First-principles data

Task: estimate the transition-state theory on HSE06-D3(BJ)//r2SCAN+rVV10 result for the reaction O-SnBr3* + H2O → O-SnBr2(OH)* + HBr (co-reactant's ligand exchange; following O-H* + SnBr4 → O-SnBr3* + HBr; the grafted Sn is bonded to one O of the surface) on α-cristobalite SiO2(101) surface with 4.9 single silanol groups/nm² (simulation cell of area 1.63 nm²) (remark: r2SCAN+rVV10 missed its lab check on barriers; the products lie above the transition state).
Answer: log10 of the number of barrier crossings per second per free site from the gas at 1 Torr and 100 °C -1.9, log10 of the number of barrier crossings per second per free site from the gas at 1 Torr and 200 °C -1.5, log10 of the number of barrier crossings per second per free site from the gas at 1 Torr and 300 °C -1.2, log10 of the number of barrier crossings per second per free site from the gas at 1 Torr and 400 °C -1.0, base-10 logarithm of the forward reaction rate constant (s⁻¹) from the adsorbed complex at 100 °C -1.3 and base-10 logarithm of the forward reaction rate constant (s⁻¹) from the adsorbed complex at 200 °C 1.5